Computed values

| Crystal | Method | Interfacial dipole shift [eV] |
|---|---|---|
| tetragonal BaTiO3(100)/BaMoO4(001) interface | r2SCAN+rVV10 | 0.71 |